Computed values

We ran DFT-r2SCAN on the (101̄1) surface of 4H hexagonal Ag (4.2 Å film) and found that its surface energy σ is 0.97 J/m^2. When Ag (Fm-3m) is measured, the mean surface energy is 1.14 J/m² (crystal-vapor).
When the (100) surface of Rb4KI5 [I4/mmm] (10.2 Å film) is calculated with DFT-PBEsol, the surface energy σ is 0.17 J/m^2.